First-principles data

LDA run on CuAsF5 (space group C2/c), chlorine-for-fluorine substitution (next to 1 As), site fraction 1/20 (remark: not the ground state) finished: total spin magnetic moment of the cell = 0.000 μB, maximum site-projected spin moment = 0.000 μB
PBEsol run on CdZnIn4O8 (space group R3m), neutral zinc monovacancy, 56-atom supercell finished: total spin magnetic moment of the cell = 2 μB, maximum site-projected spin moment = 0.132 μB
r²SCAN run on Ca2LaNbO6 (space group Pc), chlorine-for-oxygen substitution (site 6 of 6), site fraction 1/24 finished: total spin magnetic moment of the cell = 1 μB, maximum site-projected spin moment = 0.454 μB
r²SCAN run on Zn6S5Se (space group C222), silver-for-zinc substitution (next to 4 S), site fraction 1/12 (remark: doubtful) finished: total spin magnetic moment of the cell = 0.400 μB, maximum site-projected spin moment = 0.077 μB
r²SCAN run on MgCd2Zn3Te6 (space group Pmm2), As substituting for Te (site 3 of 6), 1 in 12 (remark: doubtful) finished: total spin magnetic moment of the cell = 0.407 μB, maximum site-projected spin moment = 0.065 μB
mBEEF run on In2Ga3AlAs6 (space group P2), neutral arsenic monovacancy (next to 2 Ga and 2 In), 24-atom supercell (remark: doubtful) finished: total spin magnetic moment of the cell = 0.245 μB, maximum site-projected spin moment = 0.026 μB
r2SCAN+rVV10 run on ZrCl2I2 (space group P2/c), Se substituting for Cl, 1 in 12 finished: total spin magnetic moment of the cell = 1 μB, maximum site-projected spin moment = 0.430 μB
PBEsol run on K2LiAlH6 (space group Fm-3m), neutral H vacancy, 40-atom cell finished: total spin magnetic moment of the cell = 0.999 μB, maximum site-projected spin moment = 0.065 μB
r2SCAN+rVV10 run on Sc3VO7 (space group C2221), molybdenum-for-vanadium substitution, site fraction 1/4 finished: total spin magnetic moment of the cell = 1 μB, maximum site-projected spin moment = 0.443 μB
r²SCAN run on kesterite Cu2ZnSnSe4 (space group I-4), Cr substituting for Sn, 20% Cr finished: total spin magnetic moment of the cell = 2 μB, maximum site-projected spin moment = 2.894 μB
LDA run on cubic magnesium germanide, chromium-for-magnesium substitution, site fraction 1/32 finished: total spin magnetic moment of the cell = 4.002 μB, maximum site-projected spin moment = 3.565 μB
r2SCAN+D3(BJ) run on AgCN4H4 (space group P-1), platinum-for-silver substitution, site fraction 1/4 finished: total spin magnetic moment of the cell = 1 μB, maximum site-projected spin moment = 0.420 μB
HSE06 run on CuMn2Se4 (space group I41/amd), cobalt-for-manganese substitution, site fraction 1/8 finished: total spin magnetic moment of the cell = 24 μB, maximum site-projected spin moment = 4.149 μB
r2SCAN+rVV10 run on CsCl-type cobalt monosilicide (space group Pm-3m), palladium-for-cobalt substitution, site fraction 1/16 (remark: doubtful) finished: total spin magnetic moment of the cell = 12.81 μB
PBEsol run on M-yttrium tantalate (space group C2/c), chromium-for-yttrium substitution, site fraction 1/4 finished: total spin magnetic moment of the cell = 3 μB, maximum site-projected spin moment = 2.785 μB
PBEsol run on In2Ga4N5As (space group P3), neutral nitrogen monovacancy (next to 4 Ga), 36-atom supercell (remark: doubtful) finished: total spin magnetic moment of the cell = 0.346 μB, maximum site-projected spin moment = 0.012 μB